HSE06 ΔSCF on r2SCAN geometries predicts that an O atom (neighbours Ga at 1.86 Å (which has 4 O), Ga at 2.10 Å (4 O), In at 2.16 Å (6 O), In at 2.23 Å (6 O); 2.35 Å from the defect) at interstitial H (charge -1; as H on metal; nearest metals Ga at 1.7 Å, Ga at 1.8 Å, Ga at 2.5 Å, In at 2.8 Å and Ga at 3.2 Å) in a-InGaZnO4 (cooling rate 270 K/ps) (remark: not checked against measurements; a learned potential made the glass; usually not the lowest form at this charge; includes a lasting rearrangement of the glass; without the cell's charged background, about 0.2 eV higher per unit of positive charge) has an O 1s binding energy relative to the average for oxygen in the defect-free film of 0.47 eV.